{"compound": "CoP2RuSc (100) surface", "space_group": "I-4m2", "system": "5.7 Å film", "method": "MS0", "electron work function [eV]": 4.42}
{"compound": "PdF4 (palladium tetrafluoride)", "space_group": "I41md", "method": "HISS", "theoretical largest energy gap near the Fermi level [eV]": 4.099, "theoretical HOMO-LUMO energy gap ΔE_HL [eV]": 4.099}